DFT results

We ran r2SCAN+rVV10 on one Co adatom on free-standing graphene with a V2(H)4 divacancy, i.e. one H bonded to each of the 4 rim atoms (remark: this method missed its lab check) and found that its binding energy (at its deepest site, against the free atom, positive if bound) is 1.87 eV, its energy relative to the free atom (at the transition state for passing through) is -0.61 eV, its energy relative to bulk Co (at its deepest site) is 3.02 eV, its energy relative to bulk Co (at the transition state for passing through) is 4.28 eV, its energy relative to an adatom on the pristine sheet (at its deepest site) is -1.05 eV and its energy relative to an adatom on the pristine sheet (at the transition state for passing through) is 0.21 eV. When Ag adatom on a free-standing 1T-ZrS$_2$ monolayer containing a single top-layer S vacancy is calculated with r2SCAN+rVV10 (remark: this method missed its lab check), the binding energy (at its deepest site, against the free atom, positive if bound) is 2.92 eV, the energy relative to the free atom (at the transition state for passing through) is -0.04 eV, the energy relative to bulk Ag (at its deepest site) is 0.25 eV, the energy relative to bulk Ag (at the transition state for passing through) is 3.12 eV, the energy relative to an adatom on the pristine sheet (at its deepest site) is -1.19 eV and the energy relative to an adatom on the pristine sheet (at the transition state for passing through) is 1.68 eV. When a pair of nitrogen and oxygen interstitials in molybdenum (Im-3m) (separated by 2.86 Å, 1 host atom adjacent to both, 6 Mo around N, 5 Mo around O, 108-site supercell) is calculated with RPBE on rescaled r2SCAN geometries (remark: not checked against measurements; the interaction reaches far, so further shells and periodic images may matter), the binding energy (positive if they attract) is 0.417 eV. We ran HSE06+rVV10 on r2SCAN+rVV10 geometries on single Na atom on freestanding InSe monolayer with one Se vacancy in the top Se layer (remark: the same calculation in r2SCAN+rVV10 missed its lab check) and found that its binding energy (at its deepest site, against the free atom, positive if bound) is 1.99 eV, its energy relative to the free atom (at the transition state for passing through) is 0.33 eV, its energy relative to an adatom on the pristine sheet (at its deepest site) is -0.80 eV and its energy relative to an adatom on the pristine sheet (at the transition state for passing through) is 1.51 eV. We ran RPBE on r2SCAN+rVV10 geometries on one zirconium atom on a free-standing graphene sheet with a 21.8° tilt boundary of 5- and 7-membered carbon rings (remark: the same calculation in r2SCAN+rVV10 missed its lab check) and found that its binding energy (at its deepest site, against the free atom, positive if bound) is 2.54 eV, its energy relative to the free atom (at the transition state for passing through) is 2.26 eV, its energy relative to an adatom on the pristine sheet (at its deepest site) is -1.15 eV and its energy relative to an adatom on the pristine sheet (at the transition state for passing through) is 3.64 eV. When one Sr atom on a perfect, vacancy-free 1H-WS$_2$ ML sheet (freestanding) is calculated with HSE06+rVV10 on r2SCAN+rVV10 geometries (remark: the same calculation in r2SCAN+rVV10 missed its lab check), the binding energy (at its deepest site, against the free atom, positive if bound) is 1.04 eV and the energy relative to the free atom (at the transition state for passing through) is 7.79 eV. When single Ca atom on free-standing monolayer 1H-TaS$_2$ with a single Ta vacancy is calculated with rev-vdW-DF2 (remark: the same calculation in r2SCAN+rVV10 missed its lab check), the binding energy (at its deepest site, against the free atom, positive if bound) is 5.88 eV, the energy relative to the free atom (at the transition state for passing through) is -4.81 eV, the energy relative to bulk Ca (at its deepest site) is -4.01 eV, the energy relative to bulk Ca (at the transition state for passing through) is -2.94 eV, the energy relative to an adatom on the pristine sheet (at its deepest site) is -1.07 eV and the energy relative to an adatom on the pristine sheet (at the transition state for passing through) is -0.01 eV. We ran r²SCAN on a pair of substitutional magnesium (replacing aluminum) and interstitial oxygen atoms in aluminum (Fm-3m) (108-site supercell, pair separation 3.34 Å, 2 common host neighbors, O coordinated by 4 Al) (remark: not checked against measurements; may not be converged with the k-mesh) and found that its binding energy (positive if they attract) is -0.023 eV.